Computed values

Task: estimate the SCAN+rVV10 result for ordered ZnS<sub>0.2</sub>Te<sub>0.8</sub> in Imm2 (remark: doubtful: the cell isn't fully relaxed).
Answer: energy of formation -0.53 eV/atom

Task: estimate the GGA-PBEsol result for Cu<sub>2</sub>GaSi in P4/mmm (remark: doubtful: the cell is unstable against strain in DFT).
Answer: elastic constant C11 153.8 GPa, elastic constant C12 116.6 GPa, elastic constant C13 96.22 GPa, elastic constant C33 192.7 GPa and elastic constant C44 -36.42 GPa

Q: What does r²SCAN give for Be<sub>3</sub>MgSeTe<sub>3</sub> in R3m (-1.6% uniaxial strain along [0001]) (remark: without LO-TO splitting)?
A: The top optical phonon is 543 cm-1.

Task: estimate the vdW-DF result for Cs2MoO2S2 in C2/c.
Answer: calculated band gap 2.18 eV

Q: What does GGA-PBEsol give for A15 V3Sn in Pm-3n?
A: The density of states within about 0.4 eV of the Fermi level is 1.378 states/eV per atom.

Q: What does HSE06 give for 211 MAX phase vanadium aluminium carbide (+3% uniaxial strain along [1-100])?
A: The density of states within about 0.2 eV of the Fermi level is 0.442 states/eV per atom, the energy relative to the unstrained cell is 9.552 meV/atom and the uniaxial stress, positive in tension is 8.498 GPa.

Task: estimate the mBEEF result for YCuTl5 in P4/mmm.
Answer: density of states within about 0.2 eV of the Fermi level 0.473 states/eV per atom

Q: What does r²SCAN give for Fr<sub>2</sub>KYCl<sub>6</sub> in Fm-3m?
A: The lowest optical phonon at the zone centre (negative if imaginary) is -27.03 cm⁻¹, the mean electronic relative permittivity is 2.559, the long-wavelength refractive index (mean over directions) is 1.600 and the birefringence (extraordinary less ordinary index) is 0.000.